Simulation summary

1. Ru4Ba7O15Br2 in R-3m, No. 166: DFT-r2SCAN interband ε2 (0.5 eV) 0.50, interband ε2 (0.75 eV) 0.67, interband ε2 (1 eV) 1.6, interband ε2 (1.25 eV) 2.5, interband ε2 (1.5 eV) 3.4, interband ε2 (2 eV) 0.41
2. FeHP2O7 in P21/c, No. 14: DFT-HSE06 sizes of the largest moments within atomic spheres (Fe) 4.06 μB
3. Sn2Co in Fm-3m, No. 225: DFT-r2SCAN colour CIELAB (L*) 80, colour CIELAB (a*) -7, colour CIELAB (b*) 14, colour CIELAB (C*) 16
4. SnCo2Hf2 in Cmmm, No. 65: DFT-r2SCAN states at the Fermi level per eV per atom of its element (Hf 5d) 0.55, states at the Fermi level per eV per atom of its element (Co 3d) 0.51, states at the Fermi level per eV per atom of its element (Sn 5s) 0.053, states at the Fermi level per eV per atom of its element (Sn 5p) 0.33
5. PdRhSr2N in P4/mmm, No. 123: DFT-r2SCAN field gradient Vzz (N) -4.54 ×10²¹ V/m², field gradient's asymmetry (N) 0.00, quadrupole coupling size (N) 2.24 MHz, highest NQR line (N) 1.68 MHz
6. IrYbGe in Pnma, No. 62: DFT-r2SCAN unscreened plasma energy of free electrons 1.87 eV, least unscreened plasma energy over polarisations 1.33 eV, sunlight absorbed by an opaque piece 49 %, daylight through a 10 nm film 32 %, mean interband ε2 from 800 to 2500 nm 31
7. Tl4SeClF in P21/m, No. 11: r2SCAN+rVV10 field gradient Vzz (Se) 3.06 ×10²¹ V/m², field gradient's asymmetry (Se) 0.77, field gradient Vzz (Cl) -1.53 ×10²¹ V/m², field gradient's asymmetry (Cl) 0.10, quadrupole coupling size (Cl) 3.02 MHz, highest NQR line (Cl) 1.51 MHz
8. RuPuCsO6 in P-1, No. 2: DFT-r2SCAN net moment 0.00 μB/atom
9. Cu5Ni6Ge in Immm, No. 71: DFT-r2SCAN resistivity times mean free path along worst axis 10.4 ×10⁻¹⁶ Ω m²
10. Cs5AsP4Se12 in P42/m, No. 84: r2SCAN+rVV10 hole mass (in the ab plane) 5.5 m_e, hole mass (along c) 0.87 m_e
11. GaRhCrTi in F-43m, No. 216: DFT-r2SCAN interband ε2 (0.5 eV) 16, interband ε2 (0.75 eV) 16, interband ε2 (1 eV) 10, interband ε2 (1.25 eV) 8.1, interband ε2 (1.5 eV) 7.2, interband ε2 (2 eV) 26
12. RhGaGe in Ima2: DFT-r2SCAN width of hyperbolic range 0.00 eV, mean interband ε2 from 800 to 2500 nm 35